Pmmm KAuO2(010) on P4mm BaTiO3(110) was studied in r²SCAN+rVV10, where its work of separation equals 0.366 J/m2, its shortest nearest-neighbor distance across the interface equals 2.52 Å and its interface dipole barrier equals -1.75 eV. the pyrochlore Bi2Ru2O7(100)/L12 VRh3(100) interface was studied in r²SCAN+rVV10, where its work of separation equals 2.88 J/m2, its shortest nearest-neighbor distance across the interface equals 1.80 Å and its ΔΦ (film relative to the substrate) equals -0.635 eV. Within r²SCAN+rVV10, the cubic Si(100)/cubic BaZrO3(100) interface is found to have a work of separation of 1.24 J/m2, a shortest nearest-neighbor distance across the interface of 1.72 Å and an interface dipole barrier of 2.03 eV. the trigonal Mg4Ta2O9(0001)/cubic AlSb(111)A interface, fit 2 was studied in r²SCAN+rVV10, where its work of separation equals 1.13 J/m2, its shortest nearest-neighbor distance across the interface equals 1.91 Å and its interface dipole barrier equals -2.65 eV. the tetragonal Y2BiO2(001)/cubic TaN(100) interface was studied in r²SCAN+rVV10, where its work of separation equals 1.59 J/m2, its shortest nearest-neighbor distance across the interface equals 2.96 Å and its ΔΦ (film relative to the substrate) equals 1.85 eV. Within r²SCAN+rVV10, P-62m CaAgAs(10-10) on R-3c Al2O3(0001) is found to have a work of separation of 1.74 J/m2, a shortest nearest-neighbor distance across the interface of 2.31 Å and an interface dipole barrier of 0.271 eV. Within r²SCAN+rVV10, P-4m2 CdZnTe2(100) [zincblende (110)] on I-42d AgInTe2(110) is found to have a work of separation of 0.783 J/m2, a shortest nearest-neighbor distance across the interface of 2.62 Å and an interface dipole barrier of 0.0191 eV. Within r²SCAN+rVV10, the tetragonal LiOH(001)/chalcopyrite MgGeP2(001) interface is found to have a work of separation of 0.408 J/m2, a shortest nearest-neighbor distance across the interface of 2.09 Å and an interface dipole barrier of -2.46 eV. Within r²SCAN+rVV10, the face-centered cubic Ag(110)/tetragonal Ag2BaGeS4(110) interface, fit 2 (remark: this method failed a lab check: work of separation) is found to have a work of separation of 1.24 J/m2. the monoclinic Y2GeO5(10-1)/hexagonal SrIn2P2(0001) interface was studied in r²SCAN+rVV10, where its work of separation equals 0.894 J/m2, its shortest nearest-neighbor distance across the interface equals 2.19 Å and its interface dipole barrier equals -0.188 eV. Within r²SCAN+rVV10, the monoclinic LaTaO4(001)/tetragonal ZnF2(100) interface, fit 2 is found to have a work of separation of 1.47 J/m2, a shortest nearest-neighbor distance across the interface of 1.95 Å and an interface dipole barrier of -2.54 eV. the hexagonal MoC(10-11)/cubic Mg2Ge(111) interface was studied in r²SCAN+rVV10 (remark: this method failed a lab check: work of separation), where its work of separation equals 2.39 J/m2. Within r²SCAN+rVV10, the tetragonal V8N(100)/hexagonal NiAs(10-10) interface is found to have a work of separation of 3.85 J/m2, a shortest nearest-neighbor distance across the interface of 2.40 Å and a ΔΦ (film relative to the substrate) of -0.390 eV. the cubic NaCl(100)/tetragonal AlGaAs2(001) [zincblende (100)] interface was studied in r²SCAN+rVV10, where its work of separation equals 0.407 J/m2, its shortest nearest-neighbor distance across the interface equals 2.93 Å and its interface dipole barrier equals -1.11 eV. Immm LiC(011) on Pbcn MgTe2O5(001) was studied in r²SCAN+rVV10, where its work of separation equals 0.271 J/m2, its shortest nearest-neighbor distance across the interface equals 2.11 Å and its interface dipole barrier equals -0.0418 eV. Within r²SCAN+rVV10, Fm-3m Ag(110) on Pnnm CaCl2(110), fit 4 (remark: this method failed a lab check: work of separation) is found to have a work of separation of 0.414 J/m2. the cubic Ca3BiN(110)/hexagonal CdSe(11-20) interface was studied in r²SCAN+rVV10, where its work of separation equals 0.885 J/m2, its shortest nearest-neighbor distance across the interface equals 2.17 Å and its interface dipole barrier equals -2.23 eV. the tetragonal Sn(100)/cubic Ti2C(100) interface was studied in r²SCAN+rVV10, where its work of separation equals 2.47 J/m2, its shortest nearest-neighbor distance across the interface equals 2.40 Å and its ΔΦ (film relative to the substrate) equals 0.177 eV. Within r²SCAN+rVV10, the tetragonal Ca4Sb2O(001)/tetragonal SnO2(100) interface, fit 2 is found to have a work of separation of 1.43 J/m2, a shortest nearest-neighbor distance across the interface of 2.13 Å and an interface dipole barrier of -2.48 eV. the rhombohedral KNdS2(10-14)/trigonal Te(10-10) interface was studied in r²SCAN+rVV10, where its work of separation equals 0.369 J/m2, its shortest nearest-neighbor distance across the interface equals 3.09 Å and its interface dipole barrier equals -0.620 eV. Within r²SCAN+rVV10, the bcc Na(111)/tetragonal Ta2Si(112) interface is found to have a work of separation of 1.36 J/m2, a shortest nearest-neighbor distance across the interface of 2.89 Å and a ΔΦ (film relative to the substrate) of -1.46 eV. Within r²SCAN+rVV10, the tetragonal AgGaSe2(101)/tetragonal Ba2ZnN2(110) interface is found to have a work of separation of 1.37 J/m2, a shortest nearest-neighbor distance across the interface of 1.90 Å and an interface dipole barrier of 2.68 eV. Within r²SCAN+rVV10, the tetragonal Sr4P2O(001)/tetragonal NiF2(100) interface is found to have a work of separation of 1.01 J/m2, a shortest nearest-neighbor distance across the interface of 2.30 Å and an interface dipole barrier of -2.07 eV. Within r²SCAN+rVV10, the rhombohedral Bi(0001)/tetragonal BiOF(001) interface (remark: this method failed a lab check: work of separation) is found to have a work of separation of 0.334 J/m2.